Simulation summary

SrGeSSe (space group P4/mmm); PBEsol; theoretical direct band gap 0.554 eV
Hf<sub>4</sub>N<sub>2</sub>AsSb (space group P-6m2); PBEsol (remark: without LO-TO splitting); highest optical phonon frequency at Γ 493 cm-1
In<sub>4</sub>NAs<sub>3</sub> (space group R3m), (0001)-plane biaxial strain: -0.8%; optB88-vdW; volume 26.2 Å³/atom
Ra2Be4AsP3 (space group Amm2); HSE06; theoretical VBM–CBM gap 0.96 eV
IrB2 (space group Pmmn); r2SCAN+D3(BJ)+SOC; volume 9.4 Å³/atom
LaAg<sub>2</sub>InO<sub>4</sub> (space group P-3m1); LDA; electron band mass 0.36 m_0
KNa<sub>2</sub>BiBr<sub>6</sub> (space group R3); HISS; volume 34.2 Å³/atom
SrAgCu2 (space group R-3m); MACE-MPA-0 (machine-learned potential); lowest zone-centre optic mode frequency (negative when imaginary) 57.30 cm-1
niobium metal (space group Fddd), (010)-plane biaxial strain: +1.5%; HSE06; theoretical VBM–CBM gap 0.00 eV [experiment: unstrained Nb (Im-3m): band gap = 0 eV (a metal, no gap)]
CaYPt<sub>2</sub> (space group P4/mmm), +1.5% strain along the [001] axis, no transverse cell relaxation; r2SCAN (remark: without LO-TO splitting); highest optical phonon frequency at Γ 225 cm-1
V<sub>2</sub>MnRu<sub>3</sub> (space group P4/mmm); AM05 (remark: not the ground state); net magnetization 0.72 Bohr magnetons per atom
GaB<sub>2</sub>N<sub>2</sub>As (space group P3m1); LDA; average DOS within approximately ±0.4 eV of the Fermi level 0.133 states/eV per atom
Ga<sub>3</sub>B<sub>2</sub>As<sub>4</sub>Sb (space group Cm); r2SCAN; lowest zone-centre optic mode frequency (negative when imaginary) 56.21 cm-1
Ni5GeSi (space group P4/mmm); PET-OMat-S (machine-learned potential); volume 11.8 Å³/atom
MnCuP<sub>4</sub> (space group P2/m); TM; average DOS within approximately ±0.2 eV of the Fermi level 0.360 states/eV per atom
Ba<sub>3</sub>Au<sub>2</sub>Cd<sub>2</sub>As<sub>4</sub> (space group P-3m1); HSE06; lowest zone-centre optic mode frequency (negative when imaginary) 33.60 cm-1